Computed values

Q: What does HSE06 ΔSCF on r2SCAN geometries give for the fluorine-titanium pair (Fᵢ–Ti_Zr) in baddeleyite (ZrO₂) (charge -1, atom: Ti with 7 O at 1.86 to 2.56 Å, part of the defect) (remark: such values missed their lab check, which had only other elements)?
A: The Ti 2p BE shift referenced to the titanium-on-zirconium defect with charge 0 is -0.31 eV.

Task: estimate the HSE06 ΔSCF on r2SCAN geometries result for the titanium-boron pair (TiSi–BSi) in beta-Si₃N₄ (No. 176) (charge -1, atom: Ti with 5 N at 1.85 to 2.77 Å, part of the defect) (remark: such values missed their lab check, which had only other elements).
Answer: Ti 2p BE shift referenced to the titanium-on-silicon defect with charge 0 -0.61 eV